Calculated properties

Task: estimate the LAK on r²SCAN geometries result for a Ga atom (bonded to 4 O; 3.19 Å from the defect) at interstitial H (charge +1; as a hydroxyl; nearest metals Zn at 2.3 Å, Ga at 2.4 Å, Zn at 2.8 Å, Zn at 2.9 Å and Zn at 3.1 Å) in InGaZnO4 (amorphous, low density, 5.53 g/cm³) (remark: such values missed their lab check; a learned potential made the glass; the sign means little, as η is near 1).
Answer: C_Q(⁷¹Ga) -8.7 MHz

Task: estimate the r²SCAN result for a Ga atom (with a share of the trapped electrons; neighbours O at 1.90, 1.93 and 2.06 Å; nearest metal Zn at 2.67 Å; 3.5 Å from the defect) at an O vacancy holding one H (charge -1; as H on metal; the missing O was bonded to 2 Ga and 1 Zn; nearest metals Ga at 1.6 Å, Zn at 2.0 Å, In at 3.0 Å, Zn at 3.2 Å and Zn at 3.4 Å) in a-In–Ga–Zn–O with cation ratio In:Ga:Zn = 1:1:2 (remark: such values missed their lab check; a learned potential made the glass; it may ionize in a larger cell; metals trap two of the electrons, and in HSE06 such forms are almost never as stable as charge +1; includes a lasting rearrangement of the glass; the sign means little, as η is near 1).
Answer: C_Q(⁷¹Ga) 21.0 MHz and η_Q 0.84

Q: What does LAK on r²SCAN geometries give for a Ga atom (bonded to 4 O at 1.85 to 1.91 Å) in amorphous Ga2O3 (defect-free, quenched sample 3) (remark: such values missed their lab check; a learned potential made the glass)?
A: The C_Q(⁷¹Ga) is 32.8 MHz.

Task: estimate the LAK on r²SCAN geometries result for a Ga atom (bonded to 5 O; to 6 O without the defect; 2.19 Å from the defect) at an O vacancy (charge +2; the missing O was bonded to 1 In and 2 Ga; nearest metals In at 2.1 Å, Ga at 2.2 Å, Ga at 2.3 Å, Ga at 2.7 Å and Ga at 3.2 Å) in amorphous In-Ga mixed oxide with a molar In-to-Ga ratio of 1:1 (remark: such values missed their lab check; a learned potential made the glass; includes a lasting rearrangement of the glass).
Answer: C_Q(⁷¹Ga) 20.1 MHz

Q: What does LAK on r²SCAN geometries give for a Ga atom (with a share of the trapped electrons; neighbours O at 1.89, 1.91 and 1.95 Å; nearest metal Ga at 2.48 Å; 3.94 Å from the defect) at interstitial H (charge -1; as a hydroxyl; nearest metals Ga at 2.3 Å, Zn at 2.4 Å, Ga at 2.5 Å, Ga at 2.6 Å and Ga at 2.7 Å) in amorphous Ga-Zn oxide (Ga:Zn = 5:1) (remark: such values missed their lab check; a learned potential made the glass; metals trap two of the electrons, and in HSE06 such forms are almost never as stable as charge +1; includes a lasting rearrangement of the glass)?
A: The C_Q(⁷¹Ga) is -25.9 MHz and the η_Q is 0.38.

Q: What does LAK on r²SCAN geometries give for a Ga atom (bonded to 4 O at 1.78 to 1.97 Å) in amorphous Ga-Zn mixed oxide with a molar Ga-to-Zn ratio of 1:5 (defect-free, quenched sample 1) (remark: such values missed their lab check; a learned potential made the glass)?
A: The C_Q(⁷¹Ga) is 26.9 MHz.

Q: What does HSE06 on r²SCAN geometries give for a Ga atom (with a share of the trapped electrons; neighbours O at 1.93, 1.94 and 1.95 Å; nearest metal Zn at 2.51 Å; 1.57 Å from the defect) at an O vacancy (charge 0; the missing O was bonded to 2 Ga and 1 Zn; nearest metals Zn at 1.6 Å, Ga at 1.6 Å, Ga at 2.7 Å, Zn at 3.7 Å and Ga at 3.7 Å) in amorphous Ga-Zn oxide (Ga:Zn = 1:1) (remark: such values missed their lab check; a learned potential made the glass)?
A: The C_Q(⁷¹Ga) is -24.6 MHz and the η_Q is 0.27.

Task: estimate the LAK on r²SCAN geometries result for a Ga atom (bonded to 4 O; to 5 O without the defect; 2.36 Å from the defect) at an O vacancy (charge +2; the missing O was bonded to 1 In, 2 Ga and 1 Zn; nearest metals Ga at 2.4 Å, Zn at 2.5 Å, In at 2.5 Å, Ga at 2.8 Å and Ga at 3.6 Å) in a-In–Ga–Zn–O with cation ratio In:Ga:Zn = 1:2:1 (remark: such values missed their lab check; a learned potential made the glass).
Answer: C_Q(⁷¹Ga) 14.5 MHz

Task: estimate the r²SCAN result for a Ga atom (bonded to 4 O; 2.37 Å from the defect) at interstitial H (charge -1; as a hydroxyl; nearest metals Ga at 2.4 Å, Ga at 2.4 Å, In at 2.6 Å, In at 2.6 Å and Ga at 3.0 Å) in a-In–Ga–Zn–O with cation ratio In:Ga:Zn = 1:3:2 (remark: such values missed their lab check; a learned potential made the glass; it may ionize in a larger cell; metals trap two of the electrons, and in HSE06 such forms are almost never as stable as charge +1).
Answer: C_Q(⁷¹Ga) 17.9 MHz and η_Q 0.34

Task: estimate the HSE06 on r²SCAN geometries result for a Ga atom (bonded to 4 O; 2.77 Å from the defect) at interstitial H (charge -1; as a hydroxyl; nearest metals In at 2.5 Å, In at 2.7 Å, Ga at 2.8 Å, In at 2.8 Å and In at 2.9 Å) in a-In–Ga–Zn–O with cation ratio In:Ga:Zn = 2:2:1 (remark: such values missed their lab check; a learned potential made the glass; metals trap two of the electrons, and in HSE06 such forms are almost never as stable as charge +1).
Answer: C_Q(⁷¹Ga) -18.8 MHz

Q: What does HSE06 on r²SCAN geometries give for a Ga atom (bonded to 4 O; 3.65 Å from the defect) at an O vacancy holding one H (charge -1; as H on metal; the missing O was bonded to 2 Ga and 2 Zn; nearest metals Ga at 1.8 Å, Zn at 2.6 Å, Zn at 2.8 Å, Zn at 3.3 Å and Zn at 3.4 Å) in amorphous Ga-Zn mixed oxide with a molar Ga-to-Zn ratio of 1:2 (remark: such values missed their lab check; a learned potential made the glass; metals trap two of the electrons, and in HSE06 such forms are almost never as stable as charge +1; includes a lasting rearrangement of the glass)?
A: The C_Q(⁷¹Ga) is 20.6 MHz.

Q: What does r²SCAN give for a Ga atom (bonded to 4 O; 3.16 Å from the defect) at interstitial H (charge +1; as a hydroxyl; nearest metals In at 2.7 Å, Ga at 2.7 Å, In at 2.8 Å, In at 2.8 Å and Ga at 3.2 Å) in amorphous In-Ga-Zn oxide (In:Ga:Zn = 4:2:3) (remark: such values missed their lab check; a learned potential made the glass)?
A: The C_Q(⁷¹Ga) is 15.5 MHz and the η_Q is 0.67.